First-principles data

[r2SCAN with HSE06 band edges] diamond(001)–Hf2Ga3 interface (remark: this method failed its lab check): Schottky barrier Φn = 3.91 eV, Schottky barrier Φp = 1.38 eV
[r2SCAN with HSE06 band edges] diamond(111)–vanadium dihydride interface (remark: this method failed its lab check): Schottky barrier Φn = 4.82 eV, Schottky barrier Φp = 0.48 eV
[r2SCAN with HSE06 band edges] 6H-SiC(0001)–copper dialuminide interface (remark: this method failed its lab check): Schottky barrier Φn = 1.19 eV, Schottky barrier Φp = 1.72 eV
[r2SCAN with hybrid band edges] amorphous B0.7Sr0.3O1.35 on 4H-SiC (remark: a learned potential made the glass; this method failed a lab check: barrier for electrons): electron tunneling barrier = 1.613 eV